According to AFQMC on cohesion (with the RPA's size correction), NaGeN (P63mc, #186) has a cohesive energy from auxiliary-field quantum Monte Carlo of 3.554 eV/atom and a proportion of the cohesion energy arising from correlation effects of 55 %.

At the DFT-r2SCAN level, Bi2O3 (P-3m1, #164) shows a magnetic moment per atom of 0.0 μ_B/atom.

According to r²SCAN+D4, the (-111) P4O7Se surface (P-1, #2) has a γ_surf of 0.2 J/m^2.

At the r²SCAN+rVV10 level, the (100) half-Heusler RhZrSb surface shows a γ_surf of 2.0 J/m^2.

According to r²SCAN+rVV10, SnRb2Cl6 (Fm-3m, #225) has a ρ of 3.32 g cm⁻³, a ΔE vs. competing phases of -163 meV atom⁻¹ and an E_coh of 3.28 eV/atom.

According to PBEsol with ACBN0's U's, stannite ZnCu2SiTe4 has a ⟨U_p⟩ (ACBN0, most electronegative anion) of 1.7 eV.

At the DFT-r2SCAN level, the (10-10) surface of Fe3Al2Ge (P-3m1) shows a vacuum work function of 4.4 eV.

At the the RPA on a reaction (on r²SCAN's orbitals) level, LiSbS (P4/nmm) shows a RPA energy released on O2 uptake of 5.69 eV per molecule.

At the DFT-r2SCAN level, Mg3B2O6 (Pnnm, #58) shows a magnetic moment per atom of 0.0 μ_B/atom.

At the r²SCAN+rVV10 level, the (101) chalcopyrite ZnSiSb2 surface shows a γ_surf of 0.7 J/m^2.

According to DFT-r2SCAN, Heusler Co2FeSn (Fm-3m) (remark: not an altermagnet) has a maximum spin polarization of the current over all directions of 0.00 %, a largest altermagnetic splitting between spin-up and spin-down bands of 0.00 eV and an avg. altermagnetic splitting ΔE_avg of 0.000 eV.

At the DFT-r2SCAN level, AlZnAsSe (Pmm2, #25) shows an average volume per atom of 23 Å³ per atom.

At the DFT-r2SCAN level, the (100) facet of YAG (Al5Y3O12) (Ia-3d, #230) (remark: may be polar) shows a γ_surf of 2.6 J/m^2.

According to DFT-r2SCAN, TcBaO3 (Pm-3m, #221) has a maximum local moment m_max of 1.49 Bohr magnetons, a μ0M of 0.00 T and an energy gain of the FM state over the most stable alternative spin configuration of -413 meV per magnetic atom.

According to DFT-HSE06, ZnFeCrO4 (Imma) has a calculated Eg^dir of 2.71 eV, a ρ of 5.36 g cm⁻³ and a ΔE vs. competing phases of 1 meV atom⁻¹.

According to DFT-HSE06, Ba2CuTeO6 (I4/mmm) has a maximum local moment m_max of 0.77 Bohr magnetons, a μ0M of 0.00 T and an energy gain of the FM state over the most stable alternative spin configuration of -19 meV per magnetic atom.